Compound & Symmetry & Functional & Result \\
\hline
BaRh₂Sb₂ & P4/nmm, #129 & r2SCAN & mean Bader basin volume (Ba) 24.8 Å³; mean Bader basin volume (Rh) 21.8 Å³; mean Bader basin volume (Sb) 23.9 Å³ \\
Pd5GaSe & P4/mmm & r2SCAN & interband ε2 (3 eV) 11; interband ε2 (5 eV) 5.8 \\
CrCoIr₂ & Cmcm, #63 & r2SCAN & interband ε2 (3 eV) 28; interband ε2 (5 eV) 9.4 \\
PbCuScSe₃ & Cmcm, #63 & r2SCAN & electron mass (along a) 0.50 m_e; electron mass (along b) 0.63 m_e; electron mass (along c) 0.97 m_e \\
ordered GeSe₀.₅S₀.₅ & R3m, #160 & r2SCAN+rVV10 & shear modulus 12.7 GPa; Young's modulus 32.1 GPa; Poisson ratio 0.27; density 4.27 g/cm³; hydrostatic bulk modulus 13.7 GPa; universal anisotropy index 5.9 \\
CsKUF₆ & P312, #149 & r2SCAN+U & nearest neighbours (U–F) 2.19 Å; nearest neighbours (K–F) 2.65 Å; nearest neighbours (Cs–F) 3.04 Å \\
Cs₂AgCrCl₆ double perovskite & Fm3̄m, #225 & r2SCAN + SOC & magnetic anisotropy constant -0.0087 MJ/m³; magnetic anisotropy energy -0.014 meV per magnetic atom \\
NaScIn₂I₆ & R3, #146 & r2SCAN+rVV10 & energy of formation -1.03 eV/atom \\
Er₃FeSi₃ & C2/m, #12 & r2SCAN & energy of formation -0.77 eV/atom \\
RbBeCmF₆ & P2₁/m, #11 & r2SCAN & mean Bader basin volume (Rb) 25.0 Å³; mean Bader basin volume (Be) 1.3 Å³; mean Bader basin volume (Cm) 16.3 Å³; mean Bader basin volume (F) 14.9 Å³ \\
BiP₅O₁₄ & Pnma, #62 & r2SCAN shifted to the HSE06 gap & refractive index at 589 nm (along a) 1.68; refractive index at 589 nm (along b) 1.68; refractive index at 589 nm (along c) 1.69 \\
RbCrIO₆ & C2, #5 & r2SCAN & volume 15.8 Å³/atom \\